Calculated properties

1. standard-density a-SiO2 network prepared by the bond-switch technique, one NH3 molecule, at one cell's bottleneck, in a ring of 7 Si and 7 O atoms, centred 2.33 Å from the nearest atom of the undisturbed glass, closest contact H to O 1.99 Å: r2SCAN on r2SCAN+rVV10 geometries (remark: not checked against measurements; the glass is a bond-switching model) bottleneck energy of the easiest permeation path through the glass, relative to the permeant in vacuum 0.71 eV, overall diffusion barrier along the optimal minimum-energy path (MEP) through the glass, referenced to the lowest-energy site 1.34 eV